DFT results

amorphous HfO2 with 6.7 OH per nm², tris(cyclopentadienyl)lanthanum adsorbed on a full inhibitor layer of aniline (bound by aniline + OH* → C6H6N* + H2O; 4.2 per nm²), less one molecule per cell,, 1.19 nm² cell / r2SCAN+rVV10 (remark: not checked against measurements; one patch of a glass that a learned potential made) / molecular adsorption energy (negative if bound): -1.16 eV
Ru (0001), bare, H2 adsorbed on a full inhibitor layer of (diethylamino)trimethylsilane (bound by SiMe3(NEt2) → SiC7H18N* + ½ H2; 1.9 per nm²), 1.57 nm² cell / RPBE//r2SCAN+rVV10 (remark: r2SCAN+rVV10 missed its lab check on layers' densities and losses; includes a rearrangement of the surface; the adsorbed molecule has a nearly broken bond) / molecular adsorption energy (negative if bound): 0.09 eV
bare W(110), tetraisopropoxohafnium adsorbed on a full inhibitor layer of butanethiol (bound by BuSH → C4H9S* + ½ H2; 6.1 per nm²), less one molecule per cell,, 1.48 nm² cell / rev-vdW-DF2//r2SCAN+rVV10 (remark: not checked against measurements; the reference layer relaxed to a lower form) / molecular adsorption energy (negative if bound): -0.65 eV
amorphous Al2O3 with 7.2 F per nm², MoCl5 adsorbed on a full inhibitor layer of aniline (bound by aniline → aniline*; 0.9 per nm²), 1.11 nm² cell / optB88-vdW//r2SCAN+rVV10 (remark: not checked against measurements; includes a rearrangement of the surface; one patch of a glass that a learned potential made; the slab has a lower form) / molecular adsorption energy (negative if bound): -1.07 eV
Cu (110), bare, MoO2Cl2 adsorbed on a full inhibitor layer of butanethiol (bound by BuSH → C4H9S* + ½ H2; 5.6 per nm²), 1.08 nm² cell / rev-vdW-DF2//r2SCAN+rVV10 (remark: not checked against measurements) / molecular adsorption energy (negative if bound): -0.38 eV
amorphous MoO3 with 4.1 OH/nm² (model of the native oxide on Mo), MoO2Cl2 adsorbed on a full inhibitor layer of bis(dimethylamino)dimethylsilane (bound by SiMe2(NMe2)2 + H* → SiC4H12N* + C2H7N; 2.0 per nm²), less one molecule per cell,, 1.46 nm² cell / HSE06-D3(BJ)//r2SCAN+rVV10 (remark: not checked against measurements; one patch of a glass that a learned potential made) / molecular adsorption energy (negative if bound): -0.83 eV
pristine TiN(100), tetrakis(tert-butoxo)hafnium adsorbed, 1.78 nm² cell / rev-vdW-DF2//r2SCAN+rVV10 (remark: not checked against measurements) / molecular adsorption energy (negative if bound): -2.93 eV
methylated a-SiO2 (SiOCH model) with 2.8 Si-CH3 and 1.4 OH per nm², HCl adsorbed on a full inhibitor layer of acetic acid (bound by AcOH + OH* → C2H3O2* + H2O; 0.7 per nm²), 1.45 nm² cell / HSE06-D3(BJ)//r2SCAN+rVV10 (remark: r2SCAN+rVV10 missed its lab check on layers' densities and losses; one patch of a glass that a learned potential made; the slab may have a lower form) / molecular adsorption energy (negative if bound): -0.39 eV
bare Ir(111), bis(cyclopentadienyl)ruthenium adsorbed, 1.02 nm² cell / RPBE//r2SCAN+rVV10 (remark: not checked against measurements; crowded by its periodic images; the adsorbed molecule has a nearly broken bond) / molecular adsorption energy (negative if bound): 0.31 eV
hydroxylated hexagonal La2O3(0001), with 10.0 OH per nm², tetrakis(dimethylamido)hafnium adsorbed on a full inhibitor layer of butanethiol (bound by BuSH + OH* → C4H9S* + H2O; 5.8 per nm²), 1.20 nm² cell / r2SCAN+rVV10 (remark: not checked against measurements; the slab has a lower form; the surface has many forms, and lower ones may exist) / molecular adsorption energy (negative if bound): -0.63 eV
hydroxylated rutile SnO2(110), with 4.7 terminal OH and 4.7 bridging OH per nm², MoO2Cl2 adsorbed on a full inhibitor layer of (dimethylamino)trimethylsilane (bound by SiMe3(NMe2) + H* → SiC3H9* + C2H7N; 2.3 per nm²), 1.29 nm² cell / optB88-vdW//r2SCAN+rVV10 (remark: not checked against measurements; sensitive to the slab's thickness) / molecular adsorption energy (negative if bound): -0.41 eV
bare Mo(110), MoF6 adsorbed on a full inhibitor layer of aniline (bound by aniline → C6H6N* + ½ H2; 2.6 per nm²), 1.54 nm² cell / optB88-vdW//r2SCAN+rVV10 (remark: not checked against measurements; the adsorbed precursor is ionized, so this holds only at about one per cell) / molecular adsorption energy (negative if bound): -1.95 eV
hydroxylated wurtzite ZnO(0001), with 5.6 bridging OH per nm², tricarbonyl(trimethylenemethane)ruthenium adsorbed on a full inhibitor layer of (dimethylamino)trimethylsilane (bound by SiMe3(NMe2) + H* → SiC3H9* + C2H7N; 2.8 per nm²), less one molecule per cell,, 1.44 nm² cell / rev-vdW-DF2//r2SCAN+rVV10 (remark: not checked against measurements; the polar slab has an unscreened field) / molecular adsorption energy (negative if bound): -0.67 eV